Simulation summary

With rev-vdW-DF2, we obtain for CaSnF6 [R-3] a magnetization M of 0.00 μ_B/atom. Calculations on RbKLiAlAs2 [C2/m] with HSE06+D3 yield a magnetization M of 0.00 μ_B/atom. Calculations on InTi4S8 [R-3m] with r2SCAN meta-GGA yield a magnetization M of 0.00 μ_B/atom. Calculations on ScWC2 [Fd-3m] with r2SCAN meta-GGA yield a magnetization M of 0.00 μ_B/atom. With r2SCAN meta-GGA, we obtain for Mn5Ge3 [P63/mcm] a magnetization M of 1.93 μ_B/atom. In experiments on it, the saturation moment per atom is 1.56 μB (D8_8, 0 K). With r2SCAN meta-GGA, we obtain for PbSnGe2Se4 [Pm] a magnetization M of 0.00 μ_B/atom. Calculations on LaVO4 [Cmce] with r2SCAN meta-GGA yield a magnetization M of 0.00 μ_B/atom. Calculations on Lu2Cu3AlS6 [P31m] with r2SCAN meta-GGA yield a magnetization M of 0.00 μ_B/atom. With r2SCAN+U, we obtain for Co2O3 [Pbcn] a magnetization M of 0.00 μ_B/atom. Calculations on Y3Pd15Bi2 [P4/mmm] with r2SCAN meta-GGA yield a magnetization M of 0.00 μ_B/atom. With r2SCAN+rVV10, we obtain for InSn3 [P-4m2] a magnetization M of 0.00 μ_B/atom. Calculations on Al3NbO4(PO4)2 [C2] with r2SCAN meta-GGA yield a magnetization M of 0.00 μ_B/atom. With r2SCAN+rVV10, we obtain for CaY14HfON15 [Imm2] a magnetization M of 0.00 μ_B/atom. Calculations on TlGa5(OH)6F12 [P-1] with r2SCAN meta-GGA yield a magnetization M of 0.00 μ_B/atom. Calculations on SrFe2As2 [I4/mmm] with r2SCAN meta-GGA yield a magnetization M of 0.00 μ_B/atom. Calculations on CuMg2AlTe4 [I-4] with HSEsol yield a magnetization M of 0.00 μ_B/atom. Calculations on WNi9Pt2 [C2/m] with r2SCAN meta-GGA (remark: the magnetic order is undecided) yield a magnetization M of 0.38 μ_B/atom. With HSE06 hybrid DFT, we obtain for Sr2SnO4 [Pbam] a magnetization M of 0.00 μ_B/atom. With r2SCANh, we obtain for Bi3AlO6 [Cc] a magnetization M of 0.00 μ_B/atom. Calculations on HfPd5Pb2 [I4/mmm] with r2SCAN meta-GGA yield a magnetization M of 0.00 μ_B/atom. Calculations on BeCrV2B2O12 [C2] with r2SCAN+rVV10 yield a magnetization M of 0.00 μ_B/atom. Calculations on Pt11Ge6 [Amm2] with r2SCAN meta-GGA yield a magnetization M of 0.00 μ_B/atom. Calculations on Bi3O3(AsO4) [R3m] with r2SCAN meta-GGA yield a magnetization M of 0.00 μ_B/atom. With r2SCAN meta-GGA, we obtain for Rb3Sc3PoSe5 [Cm] a magnetization M of 0.00 μ_B/atom. Calculations on Y7BiCu16O32 [P2] with HSE06 hybrid DFT yield a magnetization M of 0.00 μ_B/atom. Calculations on NaLa2Th2B [P-3m1] with r2SCAN meta-GGA (remark: the magnetic order is undecided) yield a magnetization M of 0.14 μ_B/atom. With r2SCAN+rVV10, we obtain for LaI2F [I4/m] a magnetization M of 0.00 μ_B/atom. With r2SCAN meta-GGA, we obtain for Ga7MoSi8O28 [P1] a magnetization M of 0.00 μ_B/atom. Calculations on Mn3(PO4)2 [P21/c] with HSE06 hybrid DFT yield a magnetization M of 0.00 μ_B/atom. Calculations on Ti3TaN4 [I4/mmm] with r2SCAN meta-GGA yield a magnetization M of 0.00 μ_B/atom. Calculations on Ti3O5 [C2/m] with r2SCAN meta-GGA yield a magnetization M of 0.00 μ_B/atom. With r2SCAN+rVV10, we obtain for BaPaN2 [P4/nmm] (remark: the magnetic order is undecided) a magnetization M of 0.22 μ_B/atom.